Computed values

- metallic silver (Ag) (No. 225), pure shear stress on the (001) plane in the [100] direction: r2SCAN separation of the neighboring silver atoms pulled apart most when sheared to 11.4% strain 3.163 Å, separation of the neighboring silver atoms pulled apart most when sheared to 12.2% strain 3.194 Å, separation of the neighboring silver atoms pulled apart most when sheared to 14% strain 3.265 Å